Si₀.₅Ge₀.₅(100)-(2×1) precovered with 1 ML Cl (one per dimer atom), after adsorptive uptake of 6.5 O/nm², 1.23 nm² cell; r2SCAN+rVV10 (remark: a rebuilt layer, which a real surface needn't reach; from a provisional projection; one random arrangement of the alloy); mean O-Si ICOHP (added O bonded to 2 Si) -8.56 eV; mean O-Si bond order ICOBI (added O bonded to 2 Si) 0.75